Q: What does r²SCAN give for Pca2₁ Hf₀.₅Zr₀.₅O₂ with Al on 6.25% and Ta on 6.25% of the cation sites ((001) film with εxx = εyy = 0% in the film plane, one Hf₁₄Zr₁₄Al₂Ta₂O₆₄ SQS supercell, homogeneous reversal, former spacer layers carrying the polarization afterwards and former polar layers acting as spacers) (remark: the same calculation in r2SCAN+rVV10 missed its lab check; real films switch at far lower fields)?
A: The intrinsic coercive field for forward switching, from the steepest slope of the energy path is 19.8 MV/cm and the intrinsic coercive field for backward switching, from the steepest slope of the energy path is 14.7 MV/cm.

Task: estimate the r²SCAN result for Pca2₁ HfO₂ with Sr on 3.12% and W on 3.12% of the cation sites (zero external stress, single Hf₃₀SrWO₆₄ SQS cell, concerted ferroelectric switching via tetragonal geometry) (remark: the same calculation in r2SCAN+rVV10 missed its lab check; probably an upper bound; the tetragonal structure is distorted; real films switch at far lower fields).
Answer: intrinsic coercive field for forward switching, from the steepest slope of the energy path 11.2 MV/cm and intrinsic coercive field for backward switching, from the steepest slope of the energy path 10.7 MV/cm

Task: estimate the r²SCAN result for Pca2₁ Hf₀.₅Zr₀.₅O₂ with Zn on 6.25% and W on 6.25% of the cation sites (0 GPa, one Hf₁₄Zr₁₄Zn₂W₂O₆₄ quasirandom supercell, spatially uniform +P to −P switching, cross-plane oxygen motion through Pbcm) (remark: the same calculation in r2SCAN+rVV10 missed its lab check; real films switch at far lower fields).
Answer: intrinsic coercive field for forward switching, from the steepest slope of the energy path 15.9 MV/cm and intrinsic coercive field for backward switching, from the steepest slope of the energy path 14.7 MV/cm

Task: estimate the r2SCAN+rVV10 result for polar orthorhombic (Pca21) ZrO2 with Ti on 12.5% of the cation sites ((111) film at -2% biaxial strain, one quasi-random Zr28Ti4O64 cell, uniform polarization reversal with the polar and spacer layers swapping roles) (remark: this method missed its lab check; real films switch at far lower fields).
Answer: intrinsic coercive field for forward switching, from the steepest slope of the energy path 7.8 MV/cm and intrinsic coercive field for backward switching, from the steepest slope of the energy path 6.8 MV/cm